First-principles data

* AlPS2Se2 in P222, neutral Al vacancy (next to 4 S), 24-atom cell: r2SCAN+D3(BJ) total spin moment per cell 1 μ_B, maximum local spin moment 0.281 μ_B
* InNbO4 in P2/c, Ru substituting for In, 1 in 4: r2SCAN+rVV10 total spin moment per cell 1 μ_B, maximum local spin moment 0.709 μ_B
* rhombohedral In2Al5P4As3 in R3m, V(As)⁰ defect (site 1 of 3), 42-atom simulation cell: r2SCAN (remark: doubtful) total spin moment per cell 1 μ_B
* orthorhombic MnFe4B2P in Fmmm, Cl(P) defect, substituted fraction x = 1/4: HSE12 total spin moment per cell 53.33 μ_B, maximum local spin moment 3.195 μ_B
* B-Ta2O5 in C2/c, Cd(Ta) defect, substituted fraction x = 1/8: LDA total spin moment per cell 3 μ_B, maximum local spin moment 1.016 μ_B
* β-GaSe in P63/mmc, Co(Se) defect, substituted fraction x = 1/16: r2SCAN+D3(BJ) (remark: doubtful: the moment doesn't fit the electron count, so bands are partly filled on this k-mesh) total spin moment per cell 1.375 μ_B, maximum local spin moment 1.768 μ_B
* orthorhombic Ga2AlP2As in Pmm2, V(Ga)⁰ defect (site 4 of 4), 24-atom simulation cell: rMS-RPBEl (remark: doubtful: the moment doesn't fit the electron count, so bands are partly filled on this k-mesh) total spin moment per cell 1.242 μ_B, maximum local spin moment 0.152 μ_B
* orthorhombic Ni3V2O8 in Cmce, Ga(V) defect, substituted fraction x = 1/4: PBEsol total spin moment per cell 10 μ_B, maximum local spin moment 1.453 μ_B
* hexagonal La3AgSnSe7 in P63, As(Se) defect (site 2 of 3), substituted fraction x = 1/14: PBEsol (remark: doubtful) total spin moment per cell 0.332 μ_B, maximum local spin moment 0.079 μ_B
* trigonal Sn3Br2I4 in P-3m1, Se(Br) defect, doped with 25% selenium: optB88-vdW (remark: doubtful) total spin moment per cell 0.483 μ_B, maximum local spin moment 0.154 μ_B
* trigonal RbLiPdF6 in P312, H(i)⁰ defect, 27-atom simulation cell: PBEsol total spin moment per cell 1 μ_B, maximum local spin moment 0.584 μ_B
* Lu3Al5O12 in Ia-3d, Hf substituting for Lu, 1 in 12: PBEsol total spin moment per cell 1 μ_B, maximum local spin moment 0.306 μ_B